Relaxed structures from a DFT study of interstitial H in amorphous In-Si-Zn oxide (In:Si:Zn = 3:1:2)

They can include metastable forms and reference structures, such as a clean host or a free molecule. Learned potentials proposed many of the starting structures, and made any amorphous part.

A periodic cell (HIn30O85Si10Zn20, charge -1), relaxed in HSE06:
146
Lattice="12.1842 0 0 0 12.1842 0 0 0 12.1842" pbc="T T T"
O 9.269 4.077 0.119
In 11.222 10.644 0.06
Si 9.496 2.461 0.161
O 4.275 10.503 0.189
O 9.067 10.502 0.192
O 1.351 7.365 0.527
In 7.897 5.678 0.667
O 0.145 0.334 0.778
O 2.732 0.275 0.838
In 1.944 3.648 0.804
O 5.913 6.665 0.761
O 9.045 7.655 0.787
Si 2.777 10.815 0.75
H 1.117 0.231 0.893
O 3.839 2.711 0.882
Zn 4.831 4.563 1.028
O 0.237 4.702 1.108
In 11.342 7.383 1.064
O 3.706 7.957 1.209
O 3.086 5.392 1.301
In 5.965 11.264 1.315
Si 2.485 6.885 1.595
O 11.328 9.38 1.618
O 9.256 1.874 1.653
O 6.188 9.105 1.716
O 6.233 1.565 1.752
Si 5.26 7.768 1.772
In 8.4 9.349 1.819
O 2.234 10.365 2.234
In 3.42 1.3 2.641
Zn 12.013 1.47 2.588
O 8.368 5.18 2.574
O 1.663 2.571 2.652
O 5.865 4.118 2.664
O 7.671 11.27 2.708
Zn 9.245 0.261 2.805
O 11.028 6.473 2.919
Si 6.039 2.544 3.034
Zn 9.171 3.461 2.992
Zn 11.884 4.741 2.952
O 4.763 11.65 2.986
O 1.95 7.018 3.092
In 0.289 10.141 3.227
O 11.177 11.926 3.228
O 11.069 3.001 3.287
O 4.996 7.182 3.271
O 8.742 8.512 3.62
O 4.792 2.138 3.928
O 7.424 2.472 3.94
Zn 3.292 10.713 3.891
Zn 2.19 3.913 4.074
In 9.083 6.445 4.051
Zn 6.283 11.483 4.234
O 2.421 0.308 4.288
In 5.727 5.407 4.256
In 11.967 7.728 4.378
O 3.59 5.155 4.708
O 9.361 1.048 4.753
O 0.545 4.682 4.827
In 3.234 7.266 4.759
O 9.344 4.401 4.894
O 7.166 6.695 5.034
Si 7.945 1.616 5.246
Zn 11.575 3.127 5.174
O 3.237 9.334 5.155
O 0.442 10.644 5.344
In 7.92 9.05 5.39
In 10.913 11.809 5.418
O 0.237 1.398 5.532
Si 1.888 1.143 5.579
O 2.556 2.635 5.562
O 10.322 7.244 5.571
O 6.125 10.094 5.573
O 6.882 0.51 5.675
O 1.374 7.391 5.848
O 9.248 10.556 5.963
O 5.771 4.57 6.239
Si 9.079 4.045 6.41
O 8.143 2.666 6.509
Zn 1.036 5.609 6.505
In 3.878 3.896 6.559
In 1.254 9.318 6.683
O 4.509 7.386 6.815
In 4.579 9.476 6.835
O 2.112 0.476 7.02
O 10.534 3.468 6.974
In 6.569 6.395 7.041
O 8.498 5.23 7.303
Zn 10.03 7.822 7.331
O 7.837 8.142 7.285
Zn 6.381 11.912 7.47
O 10.954 12.052 7.549
O 2.609 5.195 7.644
Zn 9.078 11.447 7.628
Zn 0.3 1.041 7.78
O 11.837 5.514 7.852
O 11.772 8.862 7.928
O 2.82 9.873 7.894
O 5.57 1.414 7.96
Si 11.39 4.031 8.312
Zn 7.428 2.172 8.431
O 3.503 2.798 8.422
O 5.724 10.369 8.444
O 0.349 2.887 8.505
Zn 2.521 11.575 8.645
O 7.937 0.354 8.706
Zn 7.399 9.296 8.729
In 3.652 6.792 8.781
O 5.81 6.311 9.004
Si 4.462 1.668 9.07
O 9.832 7.155 9.13
In 11.324 10.536 9.136
O 9.124 10.197 9.242
O 7.33 3.762 9.359
In 8.714 5.332 9.406
O 0.782 12.009 9.409
In 2.107 4.01 9.465
O 10.338 4.055 9.537
O 1.792 7.604 9.463
In 11.98 7.041 9.579
O 3.71 0.411 9.768
In 5.609 4.515 10.153
O 0.615 5.102 10.276
O 3.679 5.169 10.288
O 5.07 2.362 10.437
O 4.337 8.331 10.362
Zn 5.325 10.18 10.535
O 7.097 9.078 10.647
In 8.472 11.718 10.708
O 10.671 11.974 10.71
Zn 6.064 7.421 10.847
O 11.278 9.118 10.763
In 0.133 1.127 10.894
O 7.808 6.392 10.899
In 9.208 8.264 10.91
O 1.737 2.511 11.137
In 2.445 8.426 11.212
O 8.485 1.669 11.348
O 10.88 6.574 11.435
Zn 3.379 1.448 11.547
In 11.295 4.546 11.543
O 6.474 11.979 11.586
O 11.042 2.436 11.832
O 1.73 10.262 11.827
In 6.514 1.994 11.938
O 6.358 4.116 12.09
